Calculated properties

| Formula | Method | Remark | Result |
|---|---|---|---|
| one Fe atom on free-standing pristine graphene | RPBE on r2SCAN+rVV10 geometries | not checked against measurements; assumes that the spin changes freely | through-sheet diffusion barrier from where the atom lands 6.44 eV |
| single K atom on free-standing ML 1T-PtS2 with a top-bottom S vacancy pair at the shortest possible separation | r2SCAN+rVV10 | not checked against measurements; the empty opening is metastable | through-sheet diffusion barrier from where the atom lands 3.74 eV |
| one K atom on a free-standing 1H-WSe2 sheet with an isolated W vacancy | RPBE on r2SCAN+rVV10 geometries | not checked against measurements | out-of-plane diffusion barrier across the sheet from the top side, from the landing site 2.93 eV; ΔE‡ for upward passage through the sheet, relative to the landing site on the lower face 2.93 eV |
| single Sc atom on unsupported graphene with one V_C point defect | r2SCAN+rVV10 | not checked against measurements; leaving the opening costs more | through-sheet diffusion barrier from where the atom lands 4.31 eV |
| single Pd atom on defective monolayer h-BN (free-standing, single B vacancy) | RPBE on r2SCAN+rVV10 geometries | not checked against measurements; leaving the opening costs more | through-sheet diffusion barrier from where the atom lands 1.65 eV |
| one Ir atom on free-standing monolayer 1H-MoTe2 with two Te vacancies, one in each face and as close as they can be | r2SCAN+rVV10 | not checked against measurements; leaving the opening costs more | through-sheet diffusion barrier from where the atom lands 0.19 eV |
| single Sn atom on freestanding pristine monolayer 1T-TiS2 | r2SCAN+rVV10 | not checked against measurements | through-sheet diffusion barrier from where the atom lands 4.47 eV |
| one molybdenum atom on an unsupported GaS monolayer with one sulfur vacancy on the upper side | rev-vdW-DF2 on r2SCAN+rVV10 geometries | not checked against measurements; a trap on the path costs more to leave; from below, a trap on the path costs more to leave; assumes that the spin changes freely | out-of-plane diffusion barrier across the sheet from the top side, from the landing site 2.04 eV; ΔE‡ for upward passage through the sheet, relative to the landing site on the lower face 0.35 eV |
| single Mo atom on unsupported pristine trigonal-prismatic (1H) monolayer MoS2 at 4% equibiaxial tensile strain | RPBE on r2SCAN+rVV10 geometries | not checked against measurements; may not be converged; a trap on the path costs more to leave; assumes that the spin changes freely | through-sheet diffusion barrier from where the atom lands 0.12 eV |
| one Ni atom on defect-free freestanding single-layer 1H-MoS2 | RPBE on r2SCAN+rVV10 geometries | not checked against measurements | through-sheet diffusion barrier from where the atom lands 3.85 eV |
| one Ir atom on free-standing pristine monolayer 1H-WSe2 | r2SCAN+rVV10 | not checked against measurements; a trap on the path costs more to leave | through-sheet diffusion barrier from where the atom lands 1.35 eV |
| one Ti atom on free-standing pristine monolayer 1H-MoS2 | RPBE on r2SCAN+rVV10 geometries | not checked against measurements; assumes that the spin changes freely | through-sheet diffusion barrier from where the atom lands 2.44 eV |